DFT results

compound & space group & case & theory & mean atomic volume [Å^3/atom] \\
\hline
TiCrRu5Ir & Amm2 & under an applied pressure of 16 GPa & PET-OMat-S (machine-learned potential) & 13.2 \\
Ta$_{2}$SiGe & #65 & - & LDA & 15.7 \\
Fr$_{2}$NaGaCl$_{5}$F & #107 & - & r²SCAN & 26.9 \\
TaNbMo$_{2}$P$_{4}$ & #25 & - & PET-OMAD-S (machine-learned potential) & 14.8 \\
V$_{6}$AlGe & #200 & - & r2SCAN+rVV10 & 13.4 \\
BaSrMg2SiGe & Imm2 & - & PET-OMat-S (machine-learned potential) & 27.8 \\
BaYCuSe$_{3}$ & #63 & - & PBEsol0 & 25.0 \\
WAlSe$_{4}$ & #12 & - & PET-MAD-S 1.6 (machine-learned potential) & 21.7 \\
BaCdIn$_{3}$ & #119 & under uniaxial strain of +1% in the [100] direction & HSE & 29.8 \\
PdTeBr2 & P21/m & - & r2SCAN+D3(BJ) & 26.3 \\
Na$_{4}$Se$_{3}$S & #156 & - & GGA-PBEsol & 24.0 \\
YMn2Ga2C & P4/mmm & - & MACE-MPA-0 (machine-learned potential) & 14.4 \\